{"formula": "orthorhombic Zr2SiGe (100) surface", "sg": "Pmn21, No. 31", "case": "5.7 Å thick film", "xc": "PBE", "remark": "doubtful: it includes the strain energy of another functional's geometry", "surface energy [J/m²]": 1.61}
{"formula": "TaTiSi2", "sg": "R-3m", "case": "(11-20) surface, 3.6 Å film", "xc": "PBEsol", "surface energy [J/m²]": 2.00}
{"formula": "HgZnBiBr", "sg": "P3m1", "case": "(11-20) surface, 7.0 Å film", "xc": "PBE", "surface energy [J/m²]": 0.07}
{"formula": "orthorhombic SrBiO2I (100) surface", "sg": "Cmcm, No. 63", "case": "11.7 Å thick film", "xc": "r2SCAN+D3(BJ)", "remark": "doubtful: it includes the strain energy of another functional's geometry", "surface energy [J/m²]": 1.02}
{"formula": "ThCr2Si2-type BaZn2P2 (100) surface", "case": "7.9 Å thick film", "xc": "r2SCAN", "surface energy [J/m²]": 0.85}
{"formula": "rocksalt InN (001) surface", "case": "20.9 Å thick film", "xc": "SevenNet-0 (machine-learned potential)", "surface energy [J/m²]": 0.23}
{"formula": "hexagonal Fe2AsI (11-20) surface", "sg": "P-6m2, No. 187", "case": "5.6 Å thick film", "xc": "MACE-MPA-0 (machine-learned potential)", "surface energy [J/m²]": 0.19}
{"formula": "PdNi", "sg": "R-3m", "case": "(10-10) surface, 4.6 Å film", "xc": "PET-OMat-S (machine-learned potential)", "surface energy [J/m²]": 1.67}
{"formula": "rhombohedral YAlO3 (11-20) surface", "sg": "R-3c, No. 167", "case": "8.0 Å thick film", "xc": "r2SCAN", "surface energy [J/m²]": 1.51}
{"formula": "rhombohedral Sn2Si3C2Ge3 (11-20) surface", "sg": "R3m, No. 160", "case": "5.6 Å thick film", "xc": "LDA", "remark": "doubtful: it includes the strain energy of another functional's geometry", "surface energy [J/m²]": 0.78}
{"formula": "rhombohedral GaAlAs2 (11-20) surface", "sg": "R3m, No. 160", "case": "6.0 Å thick film", "xc": "BLYP", "remark": "doubtful: it includes the strain energy of another functional's geometry", "surface energy [J/m²]": 0.55}
{"formula": "rhombohedral InGaAl2P4 (11-20) surface", "sg": "R3m, No. 160", "case": "9.8 Å thick film", "xc": "PBE", "remark": "doubtful: it includes the strain energy of another functional's geometry", "surface energy [J/m²]": 0.72}
{"formula": "monoclinic GeSi2N4 (001) surface", "sg": "P21/m, No. 11", "case": "13.6 Å thick film", "xc": "PBEsol+D3", "remark": "doubtful: it includes the strain energy of another functional's geometry", "surface energy [J/m²]": 2.26}
{"formula": "CoCu", "sg": "P2/m", "case": "(001) surface, 12.1 Å film", "xc": "PET-OMat-S (machine-learned potential)", "surface energy [J/m²]": 1.75}
{"formula": "HfZrO4", "sg": "Pmmn", "case": "(010) surface, 3.6 Å film", "xc": "PBE", "remark": "doubtful: it includes the strain energy of another functional's geometry", "surface energy [J/m²]": 0.81}
{"formula": "Co5Ni", "sg": "P2/m", "case": "(001) surface, 18.0 Å film", "xc": "MEAM (force field)", "surface energy [J/m²]": 1.78}